The reaction O-H* + HfCl4 → O-HfCl3* + HCl at a full inhibitor layer of trimethoxy(propyl)silane (bound by Si(nPr)(OMe)3 + H* → SiC5H13O2* + CH4O; 1.6 per nm²) on amorphous Ta2O5 film surface with an areal OH density of 4.7/nm² (cell footprint 1.27 nm², gas pressure set to 10 Pa) was studied in transition-state theory on rev-vdW-DF2//r2SCAN+rVV10 (remark: not checked against measurements; one patch of a glass that a learned potential made; the slab has a lower form; with estimated vibrations), where its log10 of the site-normalised net rate (s⁻¹) at 150 °C, parallel reactions not considered equals 4.1, its log10 of the site-normalised net rate (s⁻¹) at 250 °C, parallel reactions not considered equals 4.1 and its log10 of the site-normalised net rate (s⁻¹) at 350 °C, parallel reactions not considered equals 4.0.
A surface Zn atom (bonded to 4 O; 1.8 Å below the adsorbate-free surface's top heavy atom) beside intact adsorbed RuCp2 on bare a-InGaZnO4 (coverage 0.86 × 10¹⁴ cm⁻²) was studied in r2SCAN on r2SCAN+rVV10 geometries (remark: one small patch, and a learned potential made the glass; a bond of the surface opens), where its ground-state Bader charge of Zn equals 1.28 e and its Bader charge of Zn with the core hole (hole charge included) equals 1.86 e.
a two-atom system of uncharged Ar and Ga in free space (lowest electronic state found, relative to the separated-atom limit) was studied in scalar-relativistic Hartree-Fock (remark: not checked against measurements), where its two-body interaction energy at 1.8 Å separation equals 5.312 eV, its two-body interaction energy at 2 Å separation equals 2.919 eV, its two-body interaction energy at 2.2 Å separation equals 1.673 eV, its two-body interaction energy at 2.4 Å separation equals 0.980 eV, its two-body interaction energy at 2.6 Å separation equals 0.577 eV and its two-body interaction energy at 2.8 Å separation equals 0.338 eV.
Within r2SCAN, a N vacancy defect paired with an O antisite on the N site in sinoite (Si2N2O) (charge 0, atom: Si with 1 O at 1.66 Å, 1 N at 1.80 Å and 2 Si at 2.30 to 2.47 Å, 1.1 Å from the defect) (remark: the vacancy's electrons may be shared out unevenly) is found to have a ground-state Bader charge of Si of 1.89 e and a change in Si Bader charge relative to the perfect crystal of -1.24 e.
Within r2SCAN+rVV10, a surface Si atom (bonded to 3 O, and to O of the adsorbate; 1.4 Å below the adsorbate-free surface's top heavy atom) beside reacted atomic O (turned into HO2 (with OH from the slab, on Si)) on α-cristobalite SiO2(101) with 4.9 single silanols per nm² (coverage 0.61 per nm²) (remark: other products may be lower) is found to have a shortest Si–O bond length of 1.61 Å, a maximum Si–O bond length of 1.62 Å and a r(Si_surf–O_ads) of 1.66 Å.
the gas-phase dissociative ionization e⁻ + MeSH → CH2SH + H⁺ + 2 e⁻ (parent molecule: methanethiol) was studied in B2GP-PLYP-D3(BJ)//ωB97X-D3(BJ) (remark: not checked against measurements), where its thermochemical threshold at 0 K equals 17.51 eV.
Within ωB97M-V without VV10//ωB97X-D3(BJ), gaseous TiPhCl3 (name: trichloro(phenyl)titanium) is found to have a dipole moment of 2.91 D.
Within r2SCAN+rVV10//rev-vdW-DF2, Al(CH3CH(CH2)CH3)3F(ads) on Al3Ti(110) (Al termination) (remark: the same calculation in rev-vdW-DF2 missed its lab check) is found to have a reaction energy to form it from solid aluminum and gaseous CH4, HF and H2 of 5.50 eV.
Within LAK on r2SCAN geometries, an O atom (bonded to 1 In and 3 Zn at 1.93 to 2.13 Å) in amorphous In-Ga-Zn-O (In:Ga:Zn = 1:1:2) (melt-quench model no. 1, without defects) (remark: such values missed their lab check; a learned potential made the glass) is found to have a ¹⁷O QCC (C_Q) of -2.25 MHz.
the Σ19 (331)[1-10] symmetric tilt grain boundary in CsCl-type NiAl was studied in r2SCAN + Landauer transport (remark: this method missed its lab check on pure metals' clean boundaries; a lower structure may exist), where its ASR (area-specific resistance) equals 0.890 fΩ m², its average electron reflection coefficient equals 48.3 % and its Landauer–Büttiker conductance per unit area equals 0.5423 ×10¹⁵ S/m².
Within transition-state theory on HSE06-D3(BJ)//r2SCAN+rVV10, the reaction SbH* → Sb* + H* (decomposition of an adsorbed fragment; the group's H moves to a surface Si atom that is two bonds from its site) bridging the two atoms of one dimer (Si and Si) on otherwise clean Si(001)-2×1 (2.36 nm² cell) (remark: r2SCAN+rVV10 missed its lab check on barriers) is found to have a log₁₀ of the first-order rate constant for barrier crossing at 400 °C, in s⁻¹ of 9.0, a log₁₀ of the first-order rate constant for barrier crossing at 600 °C, in s⁻¹ of 9.8, a log₁₀ of the first-order rate constant for barrier crossing at 800 °C, in s⁻¹ of 10.4 and a log₁₀ of the first-order rate constant for barrier crossing at 1000 °C, in s⁻¹ of 10.8.
Within harmonic transition-state theory on rev-vdW-DF2, the reaction HiPr-amd* → iPr-amd* + H* on Si-terminated NiSi2(111) (HiPr-amd: N,N'-diisopropylacetamidine, iPr-amd: N,N'-diisopropylacetamidinate) (remark: this method missed its lab check on barriers) is found to have a log10 k_f(200 °C) in s⁻¹ of 6.6, a log10 k_f(300 °C) in s⁻¹ of 7.7, a log10 k_f(400 °C) in s⁻¹ of 8.5, a log10 of the reverse reaction rate per site in s⁻¹ at unit coverages and 300 °C of 5.6 and a log10 of the probability of reaction per surface impingement from the gas at 300 °C of -0.2.